the fourth transition state in the aqueous cleavage of the Si-N bond of Si(NH2)3-N(SiH3)2 (a cluster model of silicon nitride) by HF with H3PO4 (3 further explicit waters, etchant at 1 mol/L, its parts already together, associative path; at this point: H transfer) was studied in B3LYP-D4/C-PCM, where its Si-N distance (bond to the leaving group) equals 1.914 Å and its magnitude of the imaginary frequency equals 1035 cm-1.
Within DD-PBE0 on HSE06 geometries, Mn on Hf's site in monoclinic HfO2 (P21/c) (charge +2, spin 5/2, about C1 symmetry, nucleus: Mn with 6 O at 1.83 to 2.05 Å, part of the defect and with the most spin) (remark: transition-metal guests' couplings missed their lab check; the orbital term is left out, and may be large) is found to have an isotropic ⁵⁵Mn hyperfine coupling a of -80.0 MHz and an axial ⁵⁵Mn hyperfine coupling b (A∥ = a + 2b) of 4.06 MHz.
Within CCSD(T)//ωB97X-D3(BJ), gaseous HONO (name: nitrous acid) is found to have a vertical ionization energy of 11.59 eV, an adiabatic ionization energy of 10.89 eV and an adiabatic electron affinity of 0.32 eV.
Within transition-state theory on rev-vdW-DF2//r2SCAN+rVV10, MoO2Cl2 adsorbed on a full inhibitor layer of butanoic acid (bound by nPrCOOH + NH2* → C4H7O2* + NH3; 4.3 per nm²), less one molecule per cell, on amorphous Si3N4 surface with 4.3 NH2 nm⁻² and 4.3 NH nm⁻² (1.16 nm² cell, gas at 10 Pa) (remark: not checked against measurements; one patch of a glass that a learned potential made; the slab has a lower form; with estimated vibrations) is found to have a log10 of the equilibrium fractional coverage by the intact molecule, ignoring reactions (400 °C) of -8.7.
A C atom (in C8H21N2Si; bonded to 3 H and C; one of 4 alike) of reacted SiH2(NEt2)2 (split into C8H21N2Si (on Co and Si) and H (on Co)) on CoSi2(111) (bare, Si-Co-Si termination) (coverage 0.91 per nm²) was studied in r2SCAN ΔSCF on r2SCAN+rVV10 geometries (remark: not checked against measurements; other products may be lower; the hole is probably overscreened in this small cell), where its core-level C 1s binding-energy shift (relative to C bonded to 3 H and C in gaseous SiH2(NEt2)2, after adding the adsorbate-free surface's work function) equals 0.25 eV and its final-state (screening) part of the C 1s shift (relative to C bonded to 3 H and C in gaseous SiH2(NEt2)2, after adding the adsorbate-free surface's work function) equals -1.66 eV.
the reaction Ru(dmbd)* + O* → Ru(CH3C(CH)C(CH2)CH3)* + OH* on Ru(10-15) (dmbd: 2,3-dimethylbutadiene) was studied in r2SCAN+rVV10//rev-vdW-DF2 (remark: this method puts whole depositions too far uphill), where its reaction energy (each species adsorbed separately) equals 0.31 eV.
Ti substituting for Cu at the (211) twin boundary in θ-CuAl2 (2.71 solute atoms per nm²) was studied in r2SCAN + Landauer transport (remark: this method missed its lab check on pure metals' clean boundaries; may include another fault beside the boundary; a lower, rearranged form isn't counted; the solute changed the boundary's structure; may not be converged), where its specific resistance added to the clean boundary's equals 0.229 fΩ m², its specific resistance equals 1.14 fΩ m², its mean electron reflection probability equals 52.1 % and its Landauer conductance per area equals 0.4557 ×10¹⁵ S/m².
the reaction Ir(acac)3* → Ir(CH3C(O)CC(CH3)O)(acac)2* + H* on Ir(111) (acac: acetylacetonate) was studied in rev-vdW-DF2 (remark: this method missed its lab check), where its activation barrier from the adsorbed reactant equals 0.50 eV and its energy of the transition state relative to the gas-phase reactant equals -1.72 eV.
Within transition-state theory on rev-vdW-DF2//r2SCAN+rVV10, the etch step (*Ge)2(*SiCl)SiCl → the surface without it + SiCl2(g) (SiCl2 leaving, with its neighbour's Cl; Ge in place of two of the site's Si neighbours) on (2×1)-reconstructed Si(100) carrying one Cl on every dimer atom (1.18 nm² cell) (remark: r2SCAN+rVV10 missed its lab check on barriers; for the first to leave a perfect terrace; the products lie above the transition state; the saddle may be that of another motion) is found to have a log10 of the rate constant of crossing the barrier in s⁻¹ (25 °C) of -51.6, a log10 of the rate constant of crossing the barrier in s⁻¹ (250 °C) of -22.9 and a log10 of the rate constant of crossing the barrier in s⁻¹ (600 °C) of -7.6.
Within transition-state theory on r2SCAN+rVV10, the reaction RuCp2 → Ru(C5H5)* + C5H5* (RuCp2 = bis(cyclopentadienyl)ruthenium) on wz-CoO(0001) with 5.7 bridging OH nm⁻², as a model of the native oxide on cobalt (1.40 nm² cell, gas at 10 Pa) (remark: this method missed its lab check on sticking probabilities; a lower path may exist; the saddle covers only part of the step; with estimated vibrations) is found to have a log10 of the prefactor of the reaction from the adsorbed state in s⁻¹ (250 °C) of 12.4 and a log10 of the rate constant of the reaction from the adsorbed state in s⁻¹ (250 °C) of -8.8.
Within rev-vdW-DF2//PBE0-D3(BJ), the gas-phase reaction HiPr-amd → CH3CH(CH3)NHC(CH3)NCHCH3 + CH3 (HiPr-amd: N,N'-diisopropylacetamidine) (remark: not checked against measurements) is found to have a reaction enthalpy at 298 K of 294.5 kJ/mol.
The reaction Hf(NMe2)4 → C8H23HfN4* + H* (by C-H scission; Hf(NMe2)4 = tetrakis(dimethylamido)hafnium) at a full inhibitor layer of 3-hexyne (bound by hexyne → C6H9* + ½ H2; 2.7 per nm²) on bare Cu(111) (1.48 nm² cell) was studied in r2SCAN+rVV10 (remark: not checked against measurements; a product has no bond to the surface, and might desorb; the inhibitors move aside, over an unknown barrier), where its reaction energy (from the separated reactants to the adsorbed products) equals 0.73 eV.
An O atom (bonded to 1 In, 1 Ga and 2 Zn at 1.93 to 2.15 Å) in amorphous indium gallium zinc oxide with an atomic ratio of In:Ga:Zn = 1:1:2 (defect-free, quenched sample 6) was studied in r2SCAN with semicore states (remark: such values missed their lab check; a learned potential made the glass), where its quadrupole coupling C_Q of ¹⁷O equals -2.48 MHz.
Cl(i) diffusion in cubic PtAl2 (Fm-3m) (under 1 bar each of HCl and H2, as if the solution stayed dilute and no compound formed) was studied in PBEsol + harmonic transition-state theory on rescaled r2SCAN geometries and vibrations (remark: not checked against measurements; a lower, broken-up form of the interstitial isn't counted; an unconverged hop may be higher; the barrier differs much at the rougher settings that chose the path), where its log10 of the permeability in atoms/(m s) (100 °C) equals -27.8, its log10 of the permeability in atoms/(m s) (400 °C) equals -7.4 and its log10 of the permeability in atoms/(m s) (800 °C) equals 2.1.
A Cl atom (bonded to Ta, and to In of the surface) of intact adsorbed TaCl5 on am-InGaZnO4 with a surface OH concentration of 6.9 per nm² (coverage 0.86 per nm²) was studied in PBEsol ΔSCF on r2SCAN+rVV10 geometries (remark: its lab check passed, but had no case like this; one small patch, and a learned potential made the glass; the surface is metastable, as it has a lower form; at best metastable, as a reacted form is lower; a bond of the surface opens), where its core-level Cl 2p3/2 binding energy (from the vacuum level of the adsorbate-free surface, calibrated to one measured line) equals 203.68 eV.
the gas-phase electron-impact dissociative ionization GeH2(SiH3) + e⁻ → SiH3⁺ + GeH2 + 2e⁻ was studied in CCSD(T)//ωB97X-D3(BJ) (remark: not checked against measurements), where its thermochemical threshold energy at 0 K equals 10.15 eV.